## trigonal TiO2 (P3221), +1.6% uniaxial strain parallel to [1-100]
Buckingham (force field) results
energy relative to the unstrained cell: 0.517 meV/atom
uniaxial stress, positive in tension: 0.496 GPa

## monoclinic NbTa7C8 (C2/m), +2% biaxial (001) strain at constant perpendicular cell length
PET-OMat-S (machine-learned potential) results
energy relative to the unstrained cell: 18.92 meV/atom
mean in-plane stress, positive in tension: 12.96 GPa

## trigonal GaInN2 (P3m1), -3% uniaxial strain parallel to [1-100]
PBE results
energy relative to the unstrained cell: 7.379 meV/atom
uniaxial stress, positive in tension: -5.526 GPa

## Ge3Si (P-6m2), -1% uniaxial strain along [0001]
r2SCAN results
energy relative to the unstrained cell: 1.432 meV/atom
uniaxial stress, positive in tension: -1.902 GPa

## tetragonal AlGaSc3N5 (I4mm), (001) in-plane biaxial strain of -0.75%
PBEsol results
energy relative to the unstrained cell: 1.672 meV/atom
mean in-plane stress, positive in tension: -3.275 GPa

## tetragonal Ni3Co4Fe7 (P4/mmm), -0.75% uniaxial strain parallel to [001]
CHGNet 0.3.0 (machine-learned potential) results
energy relative to the unstrained cell: 0.138 meV/atom
uniaxial stress, positive in tension: -0.495 GPa

## orthorhombic CoRhAs (Pnma), +3.6% uniaxial strain parallel to [010]
WC results
remark: doubtful: it includes the strain energy of another functional's geometry
energy relative to the unstrained cell: 15.00 meV/atom

## InTaPCl, 2D sheet, biaxially strained in plane by +3%
MACE-MPA-0 (machine-learned potential) results
energy relative to the unstrained cell: 15.64 meV/atom
mean in-plane stress, positive in tension: 3.248 N/m

## monoclinic HfMgK2O4 (C2/m), +2% uniaxial strain parallel to [001]
PBEsol results
energy relative to the unstrained cell: 2.334 meV/atom
uniaxial stress, positive in tension: 2.929 GPa

## tetragonal Cr3P (I-42m), (110) in-plane biaxial strain of -2%
PBE results
remark: doubtful
energy relative to the unstrained cell: 14.39 meV/atom

## orthorhombic MoNbTa2Se8 (Imm2), (010) in-plane biaxial strain of +2.4%
PBE+D3(BJ) results
energy relative to the unstrained cell: 13.85 meV/atom
mean in-plane stress, positive in tension: 4.416 GPa

## tetragonal Cu2YBaO5 (P4/mmm), (001) in-plane biaxial strain of -2.25%
r2SCAN results
remark: doubtful
energy relative to the unstrained cell: 15.06 meV/atom

## MoTe2, 2D sheet, uniaxial ε = +4.8% along the shortest lattice translation
MACE-MPA-0 (machine-learned potential) results
energy relative to the unstrained cell: 20.19 meV/atom
uniaxial stress, positive in tension: 3.524 N/m

## orthorhombic Ti2ZrHfSe8 (C222), -2.25% biaxial (010) strain at constant perpendicular cell length
r2SCAN results
energy relative to the unstrained cell: 17.86 meV/atom
mean in-plane stress, positive in tension: -5.258 GPa

## cubic AsTe (Fm-3m), +1.6% uniaxial strain parallel to [111]
PBE results
energy relative to the unstrained cell: 0.384 meV/atom
uniaxial stress, positive in tension: 0.555 GPa

## monoclinic Sn2ZrGeSi2N8 (Pm), -3% uniaxial strain parallel to [001]
MACE-MPA-0 (machine-learned potential) results
energy relative to the unstrained cell: 4.141 meV/atom
uniaxial stress, positive in tension: -2.013 GPa

## orthorhombic Si2GeO6 (C222), (100) in-plane biaxial strain of +1.5%
PBE results
energy relative to the unstrained cell: 3.322 meV/atom
mean in-plane stress, positive in tension: 2.384 GPa

## Bi5AsSe3Te3 (P3m1), +3% biaxial strain in the (0001) plane
PBE+D3(BJ) results
energy relative to the unstrained cell: 11.49 meV/atom
mean in-plane stress, positive in tension: 2.068 GPa

## orthorhombic TiZrBa2O6 (Pmm2), -3% biaxial (001) strain at constant perpendicular cell length
rigid-ion Morse (force field) results
remark: doubtful
energy relative to the unstrained cell: 36.22 meV/atom
mean in-plane stress, positive in tension: -15.27 GPa

## In6WO12 (R-3), -0.5% uniaxial strain along [1-100]
r2SCAN results
energy relative to the unstrained cell: 0.187 meV/atom
uniaxial stress, positive in tension: -0.791 GPa

## monoclinic In6PAs5 (Cm), -4.5% biaxial (100) strain at constant perpendicular cell length
PBEsol results
energy relative to the unstrained cell: 49.36 meV/atom
mean in-plane stress, positive in tension: -7.016 GPa

## rhombohedral Bi (R-3m), shear strain of +4.5% between the [0001] and [11-20] directions
PBE results
energy relative to the unstrained cell: 1.940 meV/atom
shear stress: 0.427 GPa

## rhombohedral Ni3Pd4 (R-3m), (0001) in-plane biaxial strain of +3%
MACE-MPA-0 (machine-learned potential) results
energy relative to the unstrained cell: 20.14 meV/atom
mean in-plane stress, positive in tension: 7.123 GPa

## Sb4SeTe5 (P1), +3% biaxial strain in the (100) plane, other dimensions held
r²SCAN+D3(BJ) results
energy relative to the unstrained cell: 10.61 meV/atom
mean in-plane stress, positive in tension: 1.569 GPa

## trigonal Ge2SbGaTe5 (P3m1), (0001) in-plane biaxial strain of -1.2%
rev-vdW-DF2 results
energy relative to the unstrained cell: 1.848 meV/atom
mean in-plane stress, positive in tension: -0.848 GPa

## monoclinic Ge3Si2C7 (Cm), (100) in-plane biaxial strain of -1.2%
PET-MAD-S 1.6 (machine-learned potential) results
energy relative to the unstrained cell: 4.286 meV/atom
mean in-plane stress, positive in tension: -5.195 GPa

## rhombohedral AlGaP2 (R3m), (0001) in-plane biaxial strain of -2.4%
PBEsol results
energy relative to the unstrained cell: 14.88 meV/atom
mean in-plane stress, positive in tension: -4.958 GPa

## rhombohedral In3GaZn2O8 (R-3m), (0001) in-plane biaxial strain of -1.2%
PBEsol results
energy relative to the unstrained cell: 3.523 meV/atom
mean in-plane stress, positive in tension: -3.518 GPa

## hexagonal Pt3LaB (P6/mmm), (0001) in-plane biaxial strain of -1.6%
PBE results
remark: doubtful
energy relative to the unstrained cell: 6.137 meV/atom

## rhombohedral ZnMg6S7 (R-3m), +1.5% uniaxial strain parallel to [0001]
MACE-MPA-0 (machine-learned potential) results
energy relative to the unstrained cell: 1.529 meV/atom
uniaxial stress, positive in tension: 1.859 GPa

## Hf2NbN3 (P-3m1), +1.5% uniaxial strain along [0001]
PET-OMAD-S (machine-learned potential) results
energy relative to the unstrained cell: 2.273 meV/atom
uniaxial stress, positive in tension: 4.328 GPa

## rhombohedral Al4GaAs5 (R3m), (11-20) in-plane biaxial strain of +1%
GFN1-xTB (tight binding) results
energy relative to the unstrained cell: 1.621 meV/atom
mean in-plane stress, positive in tension: 1.168 GPa